First-principles data

At the HSE06 level, an O vacancy near the interface of amorphous HfO2 on amorphous InGa3Zn2O8 (1.7 Å into the amorphous InGa3Zn2O8 from interface 2, at a site bonded to 2 Ga + 1 In + 1 Zn) (remark: one site in one model) shows a net spin moment (charge state +1) of 1 μB, a shortest distance across the vacancy, Ga-In (charge state +1) of 3.20 Å and a largest Hirshfeld spin of one atom, on In (charge state +1) of 0.33 μB.
According to HSE06 on r2SCAN geometries, an O vacancy (charge +1; the missing O was bonded to 3 In; nearest metals In at 2.0 Å, In at 2.0 Å, In at 2.4 Å, Ga at 3.2 Å and In at 3.5 Å) in amorphous In-Ga mixed oxide with a molar In-to-Ga ratio of 1:1 (remark: not checked against measurements; a learned potential made the glass; this form is never the stable one in HSE06) has a standard deviation of the whole ESR pattern from In, Ga and H hyperfine splittings of 260.0 mT, a standard deviation of the whole ESR pattern from In, Ga and H hyperfine splittings (without the nucleus that adds most) of 153.8 mT and a participation ratio of the spin (as a share of a cell of about 180 atoms) of 0.056.
According to optB88-vdW//rev-vdW-DF2, the elementary step Al(CH3)ClF* + * → AlClF* + CH3* on Al-terminated Al3Ta(110) (remark: the same calculation in rev-vdW-DF2 missed its lab check) has an activation barrier from the adsorbed reactant of 0.91 eV and an energy of the transition state relative to the gas-phase reactant of -1.15 eV.
At the transition-state theory on rev-vdW-DF2//r2SCAN+rVV10 level, the reaction [C6H5N]H* + MoCl5 → [C6H5N]MoCl4* + HCl at a full inhibitor layer of aniline (bound by aniline → C6H6N* + H*; 1.7 per nm²), less one molecule per cell, on bare amorphous HfO2 (1.19 nm² cell, gas at 10 Pa) (remark: not checked against measurements; an upper limit; one patch of a glass that a learned potential made; other bonds change too; the reference layer relaxed to a lower form; with estimated vibrations) shows a Arrhenius activation energy of desorption of the gaseous product (400 °C) of 0.82 eV and a log10 of the rate constant of desorption of the gaseous product in s⁻¹ (400 °C) of 8.4.